Computed values

With LDA, we obtain for AgZr2 (I4/mmm) (in the unit cell of CuZr2) a DOS within ~0.2 eV of EF of 0.558 states/eV per atom and an average Fermi velocity of 4.628 10⁵ m/s.

With PBEsol, we obtain for a free-standing 2D crystal of Sn2Ge2P2IBr (in-plane εxx = εyy = -1.5%) (remark: doubtful) a valence band maximum below the vacuum level of 5.08 eV.

Calculations on Hf2Ti3VN6 (Cm) with PBE yield a calculated band gap of 0.00 eV.

With rev-vdW-DF2, we obtain for FeCr2Te4 (Fd-3m) a net spin moment of 0.34 μ_B/atom.

Calculations on ordered In0.5Ga0.5Se (I4/mcm) (+0.8% strain applied along the [100] axis) with PET-OMAD-S (machine-learned potential) yield a volume of 24.7 Å3/atom.

Calculations on MgFeO2 (Pmmm) (+0.5% biaxial strain parallel to (001)) with LDA yield a net spin moment of 0.00 μ_B/atom.

With MACE-MPA-0 (machine-learned potential), we obtain for LiLaSn2O6 (I-42m) a volume of 13.0 Å3/atom.

With PBEsol, we obtain for WTiO4 (Imm2) (+2.4% biaxial strain in the (001) plane) a longest W–neighbour distance in the first coordination sphere of 2.047 Å and a strain component in the direction normal to (001) of -4.809 %.

Calculations on ZnCdNi4O8 (F-43m) (no spin) with PBEsol yield a volume of 10.2 Å3/atom.

Calculations on MnSnSe3 (R3) (in the ferromagnetic phase) with PBEsol yield a DOS within ~0.2 eV of EF of 0.410 states/eV per atom, a DOS spin polarization near EF of 12.24 % and a maximum site-projected spin moment of 3.913 μ_B.

Calculations on ordered Sn0.5Ge0.5Pb6 (R3m) with AM05 yield a ΔHf of 0.28 eV atom⁻¹.

Calculations on Pb2ZrTiO6 (P4/mmm) with PBEsol+U (remark: doubtful) yield a conduction-band effective mass of 0.85 m0.